First-principles data

Compound & Symmetry & Case & Functional & Result \\
\hline
As2 Co1 P2 Rh1 & Pc, #7 & - & HSE06 & enthalpy of formation -0.58 eV per atom \\
Cd1 Hg1 S1 Se1 & P3m1, #156 & Al_Hg (next to 1 S and 3 Se), 12.5% Al & HSE06 & theoretical maximum gap around the Fermi energy 0.879 eV; theoretical energy gap between occupied and unoccupied states 0.000 eV \\
Al4 Co1 Ru3 & P4/mmm, #123 & Pt_Co, 1 in 4 & r²SCAN-L & D(E) averaged from about 0.4 eV below to about 0.4 eV above EF 0.655 states/eV per atom \\
Cr1 Nb1 Si1(10-10) slab & P-62m, #189 & 11.4 Å film & PBEsol & vacuum work function 4.36 eV \\
Mo1 S8 W1 Zr2 & Pm, #6 & - & r2SCAN & D(E) averaged from about 0.4 eV below to about 0.4 eV above EF 0.517 states/eV per atom \\
Cr1 Mo1 Nb1 Ta1 & F-43m, #216 & W_Mo, 1 in 8 & r2SCAN & length of lattice vector a 6.314 Å; average distance from the impurity site to the 8 nearest atoms 2.742 Å; volume change per atom 0.104 % \\
InGaAl2P4 & I-42m & (100) surface, 13.9 Å film & HSE06 & nearest-neighbor distance averaged over all atoms 2.376 Å; vertical distance between the film's topmost and bottommost nuclei 13.70 Å; shortest interatomic distance 2.264 Å \\
Co2 Fe3 Pt1 & P-3m1, #164 & - & r2SCAN & lowest zone-center optical phonon frequency (negative if imaginary) 129.6 cm⁻¹ \\